[r2SCAN meta-GGA] Ge (Fd3̄m), ordered alloy with Si substituting for 1 of 8 Ge atoms, Ge₇Si (P4̄3m), uncharged cell, stretched in the [111] direction with all other strains free to relax: separation of the germanium–silicon neighbours most extended by the load at 0% applied tensile strain = 2.415 angstrom, separation of the germanium–silicon neighbours most extended by the load at 1% applied tensile strain = 2.431 angstrom, separation of the germanium–silicon neighbours most extended by the load at 2.5% applied tensile strain = 2.457 angstrom, separation of the germanium–silicon neighbours most extended by the load at 5% applied tensile strain = 2.503 angstrom, separation of the germanium–silicon neighbours most extended by the load at 7.5% applied tensile strain = 2.553 angstrom, separation of the germanium–silicon neighbours most extended by the load at 10% applied tensile strain = 2.608 angstrom